{"compound": "Mg-Rh-Cu compound Mg₅Rh₆Cu", "space_group": "C2/m", "method": "r2SCAN+rVV10", "DOS within ~0.4 eV of E_F [states/eV per atom]": 0.799}
{"compound": "Cr-Pd-Pt compound Cr₂Pd₃Pt₅", "space_group": "Pm", "method": "LDA", "remark": "not the ground state; doubtful", "formation energy [eV atom⁻¹]": -0.1}